DFT results

Calculations on Al on Cu's site in CuAl (space group C2/m) (the 2a Cu site, cell with β = 125°) with RPBE + dilute-defect thermodynamics (remark: not checked against measurements) yield an effective defect formation energy in the stoichiometric compound at low temperature of 0.43 eV. With HSE06 on r²SCAN+rVV10 geometries, we obtain for Hf0.5Zr0.5O2 (polar orthorhombic, No. 29) doped with Al on 12.5% of cation sites and F on 6.25% of anion sites (no applied stress, one quasirandom Hf14Zr14Al4O60F4 supercell, single-domain homogeneous reversal by way of the T phase (P4_2/nmc)) (remark: a more distorted form of the stress-free polar phase is lower; the tetragonal structure is distorted) a theoretical E_g (at the transition state) of 5.81 eV. Calculations on a Mo_i center in CdI2-type HfS2 with HSE06 (remark: a lower state may be missing; a less sure level; may be too deep; less sure for a partly filled d or f shell; this method missed its lab check) yield a double donor level (2+/+) above E_v of 1.68 eV and a double donor level (2+/+) below E_c of 0.16 eV. With r²SCAN+rVV10, we obtain for the band of the bend of OH bonded to Ge (4 modes per cell) on Ge(100)-(2×1) surface made up of H–Ge–Ge–OH dimers with all OH groups on one side of the row (in-plane cell area of 1.3 nm²) (remark: not checked against measurements; this method's intensities are noisy on Si and Ge, and weak ones by twofold or more) an IR band intensity per simulation cell (electric field along the surface normal) of 120 km/mol. With r²SCAN, we obtain for an O atom (bonded to 2 In and 2 Zn; 2.60 Å from the defect) at interstitial H (charge -1; as H on metal; nearest metals In at 2.0 Å, In at 2.1 Å, Zn at 2.4 Å, Zn at 2.6 Å and Zn at 2.7 Å) in amorphous indium zinc oxide with an atomic In:Zn ratio of 1:3 (remark: not checked against measurements; a learned potential made the glass; usually not the lowest form at this charge; without the cell's charged background, about 0.2 eV higher per unit of positive charge; with the core hole its sign may differ) an initial-state O 1s binding energy relative to the average for oxygen in the defect-free film of 0.38 eV and an initial-state ΔBE(O 1s) vs. the same atom without the defect of -0.07 eV. Calculations on an ordered monolayer of the phosphonic acid C12H11O3P (R-PO(OH)2 → RPO3H* + ½ H2, R = biphenyl-4-yl) on adsorbate-free Cu(111) surface (molecular coverage 4.55 nm⁻², 2 per periodic cell) with r²SCAN+rVV10 on rev-vdW-DF2 geometries (remark: this kind of calculation missed its lab check; such changes were mostly too negative) yield a Φ_coated − Φ_uncoated of -2.13 eV. Calculations on an O atom (bonded to 1 In and 2 Ga at 1.85 to 2.14 Å) in amorphous InGaZnO4 with a low mass density of 5.24 g cm⁻³ (quenched structure 7, no defects) with r²SCAN with semicore states (remark: such values missed their lab check; a learned potential made the glass) yield a C_Q(¹⁷O) of 5.72 MHz. With ωB97M-V//ωB97X-D3(BJ), we obtain for gaseous Sb(NH2) (name: amidoantimony) (remark: not checked against measurements) a vertical detachment energy of the anion of 0.99 eV. With rev-vdW-DF2, we obtain for the dissociation of adsorbed CH2NH2 into adsorbed CHNH2 and H on Ru(10-15) (remark: this method missed its lab check) a forward activation barrier from the adsorbed reactant of 0.64 eV. With PBEsol ΔSCF on HSE06 geometries, we obtain for a Si atom (bonded to 1 H at 1.46 Å and 3 O at 1.61 to 1.65 Å; bonded to the added H; 1.8 Å into the amorphous SiO2 from the interface) at interstitial H (charge -1; 3.0 Å into the amorphous SiO2 from the interface) in a stack of a-HfO2 on a-SiO2 (remark: atoms' shifts narrowly missed their lab check; one small model of the interface; includes a wider rearrangement of the stack; the frozen core made Si's shifts 12% too large in test molecules) a ΔE_B(Si 2p) referenced to the average line position inside the a-SiO2 layer without the defect of -1.19 eV, a Si 2p ΔBE (initial-state part, ref. mean BE inside a-SiO2 without the defect) of -0.95 eV and a total minus initial-state Si 2p BE shift, both measured from the mean line inside the amorphous SiO2 with the defect absent of -0.24 eV. Calculations on SiH2Cl2 on clean β-Si3N4(0001) (coverage 0.67 per nm², reacted: split into SiH2Cl (on N and Si) and Cl (on Si), 1 Si-Cl bond opened) with rev-vdW-DF2//r²SCAN+rVV10 (remark: not checked against measurements; the surface is metastable, as it has a lower form; other products may be lower) yield an E_ads for reactive adsorption from the gas phase (negative if exothermic) of -3.69 eV. Calculations on gadolinium-doped wurtzite GaN (8.33% of cation sites) ((0001) growth plane, 0% biaxial strain, one quasi-random Ga44Gd4N48 simulation cell, free of domain walls) with r²SCAN+rVV10 (remark: not checked against measurements) yield an e33 piezoelectric coefficient of 1.04 C/m², an e31 piezoelectric coefficient of -0.50 C/m², an e15 piezoelectric coefficient of -0.32 C/m² and a substrate-clamped piezoelectric coefficient (e31,f) of -0.83 C/m². Calculations on an O atom (bonded to 2 In and 1 Ga at 1.83 to 2.16 Å) in amorphous 2:1:1 indium-gallium-zinc oxide (quenched structure 7, no defects) with r²SCAN (remark: such values missed their lab check; a learned potential made the glass) yield a C_Q(¹⁷O) of 5.35 MHz and a quadrupolar asymmetry parameter η_Q of 0.13. With ωB97M-V//ωB97X-D3(BJ), we obtain for the gas-phase dissociation Zr(NMe2)4⁻ → Zr(NMe2)3⁻ + NMe2 (remark: not checked against measurements; the ion is at best metastable) a dissociation energy at 0 K of 3.32 eV. Calculations on an O atom (bonded to 1 In and 2 Ga at 1.83 to 2.10 Å) in amorphous indium gallium oxide with an atomic In:Ga ratio of 1:1 (quenched structure 4, no defects) with r²SCAN with semicore states (remark: such values missed their lab check; a learned potential made the glass) yield a C_Q(¹⁷O) of 6.34 MHz. With HSE06 on r²SCAN geometries, we obtain for an O atom (bonded to 2 In and 2 Zn; to 2 In and 1 Zn without the defect; 2.56 Å from the defect) at interstitial H (charge -1; as H on metal; nearest metals In at 1.9 Å, In at 2.0 Å, Ga at 2.8 Å, Ga at 3.0 Å and In at 3.5 Å) in amorphous 3:2:1 indium-gallium-zinc oxide (remark: such values missed their lab check; a learned potential made the glass; the structure isn't a minimum in HSE06; usually not the lowest form at this charge) a C_Q(¹⁷O) of 2.53 MHz.